First-principles data

## Ru(NH2)F4 + NH3 → Ru(NH2)2F3 + HF protolysis transition state in the gas phase, on the S = 1/2 spin surface
ωB97X-D3(BJ) results
bond-breaking Ru···F distance: 2.20 Å
Mayer bond index of the breaking Ru···F bond: 0.36
bond-breaking H···N distance: 1.29 Å
Mayer bond index of the breaking H···N bond: 0.45
length of the forming Ru–N bond: 1.99 Å
MBO of the forming Ru–N bond: 0.85